Simulation summary

| Compound | Symmetry | System | Theory | Remark | Result |
|---|---|---|---|---|---|
| BN | F-43m | Br on N's site | G₀W₀@r2SCAN + r2SCAN relaxation energies | an unsure finite-size correction; the host's gap may be too narrow; not converged with the cell's size; not checked against measurements | charge-state transition level (2+/+) referenced to the VBM 5.01 eV |
| Ni3Si | Pm-3m | L12 structure, in tension along [100], other stresses relaxed | r2SCAN | run without spin, though a magnetic state lies lower at the highest stress; past the first instability in r2SCAN | length of the most stretched Ni–Ni bond at 5% tensile strain 2.493 Å; length of the most stretched Ni–Ni bond at 7.5% tensile strain 2.518 Å; length of the most stretched Ni–Ni bond at 10% tensile strain 2.545 Å; length of the most stretched Ni–Ni bond at 12.5% tensile strain 2.572 Å; length of the most stretched Ni–Ni bond at 15% tensile strain 2.601 Å; length of the most stretched Ni–Ni bond at 17.5% tensile strain 2.631 Å |
| polar o-HfO2 co-doped on the cation sublattice with La (12.5%) and Mo (6.25%) | - | stress-free, one quasi-random Hf26La4Mo2O64 cell | r2SCAN | not checked against measurements; uncertain, as one strain is very soft | VRH bulk modulus 157 GPa; Hill shear modulus, GH 80 GPa |
| perovskite CaTiO3 with 6 Ca replaced by Pb in a supercell of 8 formula units | - | one quasi-random cell, stress-free | r2SCAN+rVV10 | not checked against measurements; functionals give different forms of the perovskite cell | ΔEf w.r.t. 0.25 CaTiO3 + 0.75 PbTiO3 (both perovskite) 66.0 meV per formula unit |
| hydroxylated m-ZrO2(-111) at a bridging OH coverage of 4.5 nm⁻² | - | F atom (bonded to Xe) of intact adsorbed XeF2, coverage 0.75 per nm² | HSE06 ΔSCF on r2SCAN+rVV10 geometries | not checked against measurements; at best metastable, as a reacted form is lower; less sure, as electrons probably drifted into a level that the hole pulls down | F 1s core-electron binding energy shift (ΔCEBE) relative to F bound to Xe in an isolated XeF2 molecule -1.21 eV |
| wurtzite aluminum nitride | - | Pt incorporated on the Al sublattice, charge -1, spin 1, about Cs symmetry, nucleus: Al with 4 N at 1.82 to 1.90 Å, 3.04 Å from the atom with the most spin, mean of 2 alike | HSE06 | the isotropic part lacks core polarization | smallest-magnitude principal value of the ²⁷Al hyperfine tensor 5.31 MHz; intermediate-magnitude principal value of the ²⁷Al hyperfine tensor 5.81 MHz; aluminum-27 A-tensor principal value with the largest magnitude 7.09 MHz |
| InGaZnO4 (amorphous, quench rate = 3 K/ps) | - | hydroxyl's O at interstitial H (charge +1) | LAK on r2SCAN geometries | such values missed their lab check; a learned potential made the glass; some sites include a lasting rearrangement of the glass | mean absolute nuclear quadrupole coupling constant C_Q of oxygen-17 across the 4 sites bonded to 1 indium and 1 gallium neighbours 5.43 MHz |
| intact Si-N bond near the Si3N4/Si interface on the (001) face | - | 1.8 Å into the amorphous Si3N4 from interface 1, total charge 0, reaction: among the atoms of Si-N + H2O, a step that breaks Si-N and O-H and forms Si-O and N-H | HSE06 | one path at one site in one model; not checked against measurements | energy change of the reaction (products minus reactants) -0.24 eV |